Calculated properties

crystal & space group & case & method & remark & result \\
\hline
A-type La$_{2}$O$_{3}$ & - & Bi$_{La}$ center, charge -2, atom: O with 1 Bi at 2.48 Å and 5 La at 2.54 to 2.77 Å, 2.5 Å from the defect & HSE06 ΔSCF on r2SCAN geometries & such values missed their lab check; metastable, as the same atoms form a lower defect & O 1s XPS chemical shift vs. the equivalent site in the defect-free crystal 0.03 eV; O 1s core-level binding energy shift relative to the average over O sites in the perfect crystal -0.23 eV \\
HfO$_{2}$ & Pca2$_{1}$ & (F$_{O}$–La$_{Hf}$) defect complex, charge -1, spin 1/2, on the O site with 3 Hf at a mean 2.10 Å, about C1 symmetry, nucleus: Hf with 7 O at 2.03 to 2.26 Å, 5.74 Å from the atom with the most spin & PBEsol on HSE06 geometries & hardly checked against measurements for such a metal; this charge is never the stable one; the electron may be partly the host's own; the orbital term is left out, and may be large; the isotropic part lacks core polarization & ¹⁷⁷Hf Fermi contact hyperfine interaction 16.2 MHz; ¹⁷⁷Hf dipolar HFC A$_{dip}$ (A∥ = A$_{iso}$ + 2A_dip) 0.45 MHz \\
TiN(100) after 2.8 per nm² N-to-2 O replacements on the bare surface & - & recoil ejection of O from the surface, single recoil event of 8.519 eV, outermost O knocked outward at 0° to the surface normal, 1 O-Ti bond to the substrate, 0.71 nm² supercell at 0 K & r2SCAN molecular dynamics & - & O rise (t = 5.66 fs) 0.53 Å; O rise (t = 12.96 fs) 1.06 Å; O rise (t = 20.58 fs) 1.50 Å; O rise (t = 31.89 fs) 2.03 Å; O rise (t = 45.88 fs) 2.56 Å; O rise (t = 59.19 fs) 3.01 Å \\
S(O)$_{2}$(OH)(OOH) + SiF(OH)$_{2}$(CH$_{2}$SiH$_{3}$) → H$_{2}$SO$_{4}$ + SiF(OH)$_{2}$(OCH$_{2}$SiH$_{3}$) (in water) & - & 1 M undissociated species in pure water, implicit solvent only & PBE0-D3(BJ)/SMD//B3LYP-D4 & checked against only a few measurements & ΔG of reaction (25 °C) -314.5 kJ/mol \\
amorphous In-Ga-Zn-O (In:Ga:Zn = 2:1:3) & - & O atom (of a hydroxyl; neighbours Zn at 1.99 Å (which has 4 O), Zn at 2.13 Å (4 O), Zn at 2.16 Å (5 O); H at 0.987 Å; 0.99 Å from the defect) at interstitial H (charge +1; as a hydroxyl; nearest metals Zn at 2.3 Å, Zn at 2.5 Å, Zn at 2.5 Å, Zn at 2.6 Å and Ga at 2.8 Å) & HSE06 on r2SCAN geometries & such values missed their lab check; a learned potential made the glass & electric quadrupole coupling constant C_Q of the O-17 nucleus -4.62 MHz; EFG tensor asymmetry 0.58 \\
additional C atom in a-WN & - & in one cell, at the highest saddle of the easiest endless path, with nearby atoms W 1.92, N 1.94, W 1.98, W 2.14 Å away, without zero-point energy & RPBE on rescaled r2SCAN geometries & not checked against measurements; a cell of the glass isn't fully settled; the settled glass's own saddles weren't calculated, which makes the barrier unsure; a most stable site has a host atom moved to another place, and a lower one may have been missed; for H in metallic glasses such barriers are mostly above the measured ones; a learned potential made the glass & diffusion activation energy 3.05 eV \\
clean Ag(111) & - & ordered monolayer of the thiol C7H8S (R-SH → RS* + ½ H2, R = benzyl), molecules packed at 4.63 per nm², 2 to a cell & rev-vdW-DF2 & without the metal adatoms that real thiolates bind & avg. no. of bonds to substrate 3 per molecule; average adsorbate–substrate bond length d(S–Ag) 2.67 Å \\
(110)-oriented silicon in which every top surface atom carries one H atom & - & etch step (*Si)Si(OH)3 + H2O(g) + NH3(g) → *SiH + NH3(g) + Si(OH)4(g) (H2O breaking the last Si-Si back bond, with NH3 as the proton's relay; once the site has reacted with 2 H2O), cell area 1.25 nm² & HSE06-D3(BJ)//r2SCAN+rVV10 & not checked against measurements & total adsorption energy of the two co-adsorbed reactants (negative for exothermic adsorption) -1.04 eV \\
amorphous oxide of In and Zn in the atomic ratio 1:2 & - & Zn atom (neighbours O at 1.92, 1.94, 1.98 and 2.00 Å; nearest metal Zn at 2.88 Å; 2.71 Å from the defect) at interstitial H (charge +1; as a hydroxyl; nearest metals Zn at 2.3 Å, Zn at 2.5 Å, Zn at 2.5 Å, In at 2.6 Å and Zn at 2.7 Å) & r2SCAN ΔSCF & not checked against measurements; a learned potential made the glass; without the cell's charged background, about 0.2 eV higher per unit of positive charge & Zn 2p core-level binding energy shift relative to the Zn average in the defect-free film 0.06 eV \\
C2/m β-Ga$_{2}$O$_{3}$ with 2.5% Ta substitution on the Ga sublattice (9.5×10²⁰ dopants/cm³) & - & neutral impurity under periodic boundary conditions, site surrounded by 6 O, site-symmetry group m (C$_{s}$), cell held at the undoped r2SCAN lattice, without spin-orbit coupling & r2SCAN & not checked against measurements & mean energy of the second-lowest majority-spin Ta d level in the conduction band above the valence band edge 4.68 eV; bottom of the second-lowest Ta d level in the conduction band in the majority-spin channel, referenced to the valence band maximum 4.56 eV; second-lowest majority-spin Ta d CB-level top, E − E$_{VBM}$ 4.93 eV; filling of the second-lowest majority-spin Ta d level in the conduction band 0.0 %; share on Ta of the second-lowest majority-spin Ta d level in the conduction band 69 % \\
amorphous In-Ga-Zn-O (In:Ga:Zn = 1:4:1) & - & Ga atom (bonded to 5 O; to 4 O without the defect; 3.88 Å from the defect) at an O vacancy holding two H (charge 0; as two H on metals; the missing O was bonded to 3 Ga; nearest metals Ga at 2.1 Å, Ga at 2.3 Å, Ga at 2.9 Å, Zn at 3.0 Å and Ga at 3.2 Å) & r2SCAN & not checked against measurements; a learned potential made the glass; includes a lasting rearrangement of the glass; with the core hole its sign may differ & initial-state Ga 1s core-level binding energy shift relative to the Ga average in the defect-free film -0.36 eV; initial-state Ga 1s core-level binding energy shift relative to the same atom in the defect-free structure -0.05 eV \\
extra oxygen atom in an interstitial position near the boundary between Al$_{2}$O$_{3}$ (amorphous) and In$_{2}$O$_{3}$(001) (bixbyite) & - & 0.0 Å into the amorphous Al2O3 from interface 2, bonded to 1 Al + 1 In + 1 O at charge +2, bonded to 4 In at charge -2 & TASK & one site in one model; the defect moves or rebonds away from this site; its depth differs with its charge; the same calculation in HSE06 missed its lab check & thermodynamic charge transition level ε(0/-2) above the valence-band maximum of bixbyite In$_{2}$O$_{3}$ 1.84 eV \\